Simulation summary

| formula | symmetry | system | method | remark | ⁶⁹Ga quadrupolar coupling constant CQ [MHz] |
|---|---|---|---|---|---|
| wurtzite GaN | P63mc | interstitial Pt, charge +1, spin 1/2, about C1 symmetry, nucleus: Ga with 4 N at 1.92 to 1.98 Å and 1 Pt at 2.65 Å, 2.65 Å from the atom with the most spin | r2SCAN on HSE06 geometries | the sign means little, as η is near 1 | 17.7 |